Simulation summary

With HSE06@PBE, we obtain for monoclinic ordered In0.6Ga0.4P0.6As0.4 (Cm) a calculated largest energy gap near the Fermi level of 0.798 eV and a calculated energy separation between the highest filled and lowest empty states of 0.798 eV.